DFT results

| compound | symmetry | system | theory | remark | highest zone-center phonon [cm-1] |
|---|---|---|---|---|---|
| tetragonal InGa₂AlAs₄ | P4̄2m, No. 111 | - | r2SCAN meta-GGA | without LO-TO splitting | 351 |
| cubic manganese hexafluorozirconate | - | under biaxial strain of +1% in the (001) plane, other dimensions fixed | PBE0 | without LO-TO splitting | 629 |
| triclinic ICl₃ (iodine trichloride) | P1̄, No. 2 | P = 2 GPa | rVV10 | without LO-TO splitting | 323 |
| TaTi2W3 | P4/mmm | - | HSE06 hybrid DFT | without LO-TO splitting | 259 |